Calculated properties

An O atom (neighbours Zn at 1.88 Å (which has 4 O), In at 2.05 Å (5 O), In at 2.09 Å (6 O); 3.1 Å from the defect) at interstitial H (charge -1; as H on metal; nearest metals In at 1.8 Å, In at 2.0 Å, Zn at 2.5 Å, Zn at 2.7 Å and In at 2.9 Å) in amorphous In-Ga-Zn oxide (In:Ga:Zn = 5:1:3) was studied in HSE06 on r2SCAN geometries (remark: such values missed their lab check; a learned potential made the glass; usually not the lowest form at this charge), where its ¹⁷O C_Q equals 4.45 MHz and its asymmetry parameter of the nuclear quadrupole interaction equals 0.47.
InN (P63mc) with Te on 2.78% of the N sites (8.9×10²⁰ cm⁻³) (periodic array of neutral dopants, at the undoped r2SCAN lattice, no spin-orbit coupling) was studied in LAK on r2SCAN geometries (remark: not checked against measurements), where its number of conduction-band electrons per donor equals 1.